Computed values

MACE-MPA-0 (machine-learned potential) predicts that Na2Rb (No. 164) (remark: doubtful: the cell and its end members may not have kept one structure) has a mixing enthalpy (reference states: Rb and Na, both in space group Im-3m) of 48.35 meV/atom.